Simulation summary

According to DFT-HSE06, HfO₂:(Si,Ce) in the polar Pca2₁ phase, on 3.12% and 3.12% of cation sites respectively (cell and ions relaxed to zero stress, single Hf₃₀SiCeO₆₄ SQS cell, single-domain state, 1 along the long axis, 3 along P measured from the fluorite phase) (remark: not checked against measurements; uncertain, as one strain is very soft) has a piezoelectric strain constant d33 of -2.1 pm/V, a piezoelectric strain constant d31 of -6.9 pm/V, a piezoelectric strain constant d32 of -1.6 pm/V, a piezoelectric strain constant d15 of -4.7 pm/V and a piezoelectric strain constant d24 of 26.9 pm/V.

At the DFT-PBEsol level, wurtzite Zn0.67Mg0.33O with Ga on 8.33% of the cation sites and compensating vacancies on 4.17% of the cation sites (stress-free, one quasi-random Zn26Mg16Ga4O48 cell, single domain) (remark: the same calculation in r2SCAN+rVV10 missed its lab check) shows a piezoelectric strain constant d33 of 25.1 pm/V, a piezoelectric strain constant d31 of -10.1 pm/V, a piezoelectric strain constant d15 of -11.1 pm/V and a thin-film piezoelectric coefficient d33,f along c, substrate-clamped of 11.93 pm/V.

According to DFT-r2SCAN, polar orthorhombic (space group No. 29) HfO₂ co-substituted with Al (3.12% of cation sites) and Y (3.12% of cation sites) plus compensating O-site vacancies (1.56% of O sites) (cell and ions relaxed to zero stress, single Hf₃₀AlYO₆₃ SQS cell, single-domain state, 1 along the long axis, 3 along P measured from the fluorite phase) (remark: not checked against measurements) has a piezoelectric strain constant d33 of -1.7 pm/V, a piezoelectric strain constant d31 of -5.0 pm/V, a piezoelectric strain constant d32 of -1.4 pm/V, a piezoelectric strain constant d15 of -4.1 pm/V, a piezoelectric strain constant d24 of 7.4 pm/V and a thin-film piezoelectric coefficient d33,f along c, substrate-clamped of -3.36 pm/V.

At the DFT-PBEsol level, Pca21-phase HfO₂ with calcium on 3.12% of its cation sites, 1.56% of its O sites vacant to compensate and a further 3.12% vacant without compensation (cell and ions relaxed to zero stress, single Hf₃₁CaO₆₁ SQS cell, single-domain state, 1 along the long axis, 3 along P measured from the fluorite phase) (remark: not checked against measurements) shows a piezoelectric strain constant d33 of -2.7 pm/V, a piezoelectric strain constant d31 of -1.7 pm/V, a piezoelectric strain constant d32 of -1.9 pm/V, a piezoelectric strain constant d15 of -2.2 pm/V, a piezoelectric strain constant d24 of 7.1 pm/V and a thin-film piezoelectric coefficient d33,f along c, substrate-clamped of -3.95 pm/V.